- Hf2O7PbZr (space group #11): DFT (r2SCAN) mean nearest-neighbour (NN) distance of hafnium for a coordination number of 6 2.087 angstrom
- As5Hf2PY4 (space group #8): DFT (r2SCAN) mean nearest-neighbour (NN) distance of hafnium for a coordination number of 6 2.729 angstrom
- Ba2HfZr2O8 (space group C2/m): DFT (r2SCAN) mean nearest-neighbour (NN) distance of hafnium for a coordination number of 6 2.083 angstrom, mean nearest-neighbour (NN) distance of zirconium for a coordination number of 6 2.132 angstrom
- Hf2S4Se2Ti (space group #8): HSE06+D3 mean nearest-neighbour (NN) distance of hafnium for a coordination number of 6 2.573 angstrom
- Hf3SnS4Se2Te2 (space group Cm): r2SCAN+D3(BJ) mean nearest-neighbour (NN) distance of hafnium for a coordination number of 6 2.668 angstrom, mean nearest-neighbour (NN) distance of tin for a coordination number of 6 2.703 angstrom
- BaPbHfZrO6 (space group Cm): hybrid DFT (HSE06) mean nearest-neighbour (NN) distance of hafnium for a coordination number of 6 2.078 angstrom, mean nearest-neighbour (NN) distance of zirconium for a coordination number of 6 2.105 angstrom
- Sc3HfTi4N8 (space group C2/m): DFT (r2SCAN) mean nearest-neighbour (NN) distance of hafnium for a coordination number of 6 2.176 angstrom, mean nearest-neighbour (NN) distance of titanium for a coordination number of 6 2.168 angstrom